With HSE06, we obtain for orthorhombic ordered Cs0.25K0.25Na0.5C (Pmm2) (remark: doubtful: it includes the strain energy of another functional's geometry) a formation energy referenced to the Pmmn phases of KNaC2 and CsNaC2 of 15.87 meV/atom.